Simulation summary

When GeSiO₄ in F4̄3m is calculated with PET-OMat-S (machine-learned potential), the bulk modulus K is 127 GPa.
When Ga₂AlAs₃ in I4̄m2 is calculated with DFT (PBEsol), the bulk modulus K is 70 GPa.
When Mg₂TaSb₃O₁₂ in Cmm2 is calculated with DFT (PBEsol), the bulk modulus K is 175 GPa.
When SnGeSi4N8 in Pm is calculated with GFN1-xTB (tight binding), the bulk modulus K is 142 GPa.
When ZrCrN₂ in P4/mmm is calculated with PET-OMat-S (machine-learned potential), the bulk modulus K is 202 GPa.
When Cd7S3Se2Te2 in Imm2 is calculated with SevenNet-l3i5 (machine-learned potential), the bulk modulus K is 44 GPa.
We ran PBE+D3(BJ) on InGaSe2 in P-6m2 and found that its bulk modulus K is 28 GPa.
When YScN₂ in P4/mmm is calculated with DFT (PBEsol), the bulk modulus K is 186 GPa.
We ran PBE+D4 on In2PSb in P-4m2 and found that its bulk modulus K is 51 GPa.
When MnCd₃ in P4/mmm is calculated with PET-OMat-S (machine-learned potential) (remark: doubtful: it relaxed to a cell whose proportions differ from the given one's by over 8%), the bulk modulus K is 48 GPa.
As measured, W (Im-3m) has a bulk modulus of 311 GPa (bcc). When tungsten in Im3̄m is calculated with DFT (PBE), the bulk modulus K is 304 GPa.
When WMoSe₄ in P6̄m2 is calculated with optB88-vdW, the bulk modulus K is 48 GPa.